| Compound | Symmetry | Case | Functional | Remark | Result |
|---|---|---|---|---|---|
| CuLa₂Sn₆ | No. 38 | - | r²SCAN | - | longest Cu bond length in the first coordination shell 2.636 angstrom |
| CuNa₂S₄Sb | No. 38 | -3% biaxial strain in the (001) plane | r²SCAN | - | longest Cu bond length in the first coordination shell 2.418 angstrom; relative change in the (001) interplanar spacing 4.133 % |
| Cu₂SnTe₃ | No. 44 | - | r²SCAN | - | longest Cu bond length in the first coordination shell 2.587 angstrom |
| Cu₄Fr₃Rb | No. 47 | +0.5% biaxial strain in the (001) plane | r²SCAN | - | longest Cu bond length in the first coordination shell 4.415 angstrom |
| CoCu2Al4 | C2/m | +1% biaxial strain in the (001) plane | r²SCAN | - | longest Cu bond length in the first coordination shell 2.802 angstrom; relative change in the (001) interplanar spacing -1.188 % |
| AlCu₄InS₆ | No. 8 | -1% uniaxial strain along [001] | r²SCAN | - | longest Cu bond length in the first coordination shell 2.347 angstrom; ⟨ε⊥⟩ 0.343 % |
| CrCu₃ | No. 59 | - | PBEsol | - | longest Cu bond length in the first coordination shell 2.636 angstrom |
| Cu₂Gd | No. 74 | - | PBEsol | - | longest Cu bond length in the first coordination shell 3.095 angstrom |
| Ir3AgCu4 | Cm | -0.5% biaxial strain in the (001) plane | r²SCAN | - | longest Cu bond length in the first coordination shell 2.762 angstrom; relative change in the (001) interplanar spacing 0.565 % |
| Ba3SrCu4O8 | Cm | - | r²SCAN | doubtful | longest Cu bond length in the first coordination shell 2.051 angstrom |
| Al₄CuMn₃ | No. 47 | +2.4% biaxial strain in the (001) plane | PBEsol | - | longest Cu bond length in the first coordination shell 2.974 angstrom; relative change in the (001) interplanar spacing -1.339 % |
| Ba₂CuO₃ | No. 71 | -2.4% biaxial strain in the (001) plane | r²SCAN | - | longest Cu bond length in the first coordination shell 2.009 angstrom; relative change in the (001) interplanar spacing 1.980 % |
| ReAu3Cu | C2/c | -1% biaxial strain in the (100) plane | PBEsol | - | longest Cu bond length in the first coordination shell 3.006 angstrom; relative change in the (100) interplanar spacing 1.032 % |
| CuPtNi2Al2 | Amm2 | +1.6% uniaxial strain along [001] | r²SCAN | - | longest Cu bond length in the first coordination shell 2.675 angstrom; ⟨ε⊥⟩ -0.588 % |
| Co₄Cu₅Ni | No. 10 | +0.8% uniaxial strain along [100] | r²SCAN | - | longest Cu bond length in the first coordination shell 2.574 angstrom; ⟨ε⊥⟩ -0.224 % |
| NaCuSe | Cmme | -1% biaxial strain in the (001) plane | PBEsol | - | longest Cu bond length in the first coordination shell 2.248 angstrom; relative change in the (001) interplanar spacing 2.133 % |